Y4ZrAs5 (space group I4/m) by r²SCAN → centre of gravity of the occupied As 4p states with respect to the Fermi energy -3.03 eV
monoclinic Y2ZrTe4 (space group C2/m) by r²SCAN+rVV10 → centre of gravity of the occupied Te 5p states with respect to the Fermi energy -3.50 eV
orthorhombic Ag5PTe2S4 (space group Amm2) by r²SCAN → centre of gravity of the occupied Te 5p states with respect to the Fermi energy -2.74 eV, per-atom electron population of the occupied S(3p) states 4.7, centre of gravity of the occupied S 3p states with respect to the Fermi energy -3.93 eV
orthorhombic Rb2MnAlSe4 (space group Fddd) by r²SCAN+rVV10 → centre of gravity of the occupied Se 4p states with respect to the Fermi energy -2.24 eV
orthorhombic Ag2SbS3 (space group Imm2) by r²SCAN+rVV10 → centre of gravity of the occupied S 3p states with respect to the Fermi energy -3.14 eV
orthorhombic PuRuAsH2 (space group Cmcm) by r²SCAN → centre of gravity of the occupied As 4s states with respect to the Fermi energy -11.87 eV, per-atom electron population of the occupied As(4p) states 3.3, centre of gravity of the occupied As 4p states with respect to the Fermi energy -4.04 eV, per-atom electron population of the occupied H(1s) states 1.0, centre of gravity of the occupied H 1s states with respect to the Fermi energy -5.89 eV
monoclinic Tl3MnSb2Se6 (space group C2/m) by r²SCAN+rVV10 → centre of gravity of the occupied Sb 5s states with respect to the Fermi energy -8.40 eV, per-atom electron population of the occupied Sb(5p) states 2.4, per-atom electron population of the occupied Se(4p) states 4.6, centre of gravity of the occupied Se 4p states with respect to the Fermi energy -2.76 eV
monoclinic Cu2SbBr6 (space group C2/m) by r²SCAN+U+rVV10 → centre of gravity of the occupied Br 4p states with respect to the Fermi energy -2.51 eV
hexagonal Y2BiAs (space group P63/mmc) by r²SCAN+rVV10 → centre of gravity of the occupied As 4s states with respect to the Fermi energy -10.86 eV, per-atom electron population of the occupied As(4p) states 4.0, centre of gravity of the occupied As 4p states with respect to the Fermi energy -2.83 eV
Rb3NpSn2Te6 (space group C2/m) by r²SCAN+rVV10 → centre of gravity of the occupied Sn 5s states with respect to the Fermi energy -5.85 eV, per-atom electron population of the occupied Sn(5p) states 1.9, per-atom electron population of the occupied Te(5s) states 1.8, centre of gravity of the occupied Te 5s states with respect to the Fermi energy -10.52 eV, per-atom electron population of the occupied Te(5p) states 4.6, centre of gravity of the occupied Te 5p states with respect to the Fermi energy -1.93 eV
trigonal NbV2Se2S4 (space group P3m1) by r²SCAN+rVV10 → centre of gravity of the occupied S 3p states with respect to the Fermi energy -3.38 eV
monoclinic CaLa2ScSe4 (space group P2/m) by r²SCAN+rVV10 → centre of gravity of the occupied Se 4p states with respect to the Fermi energy -4.54 eV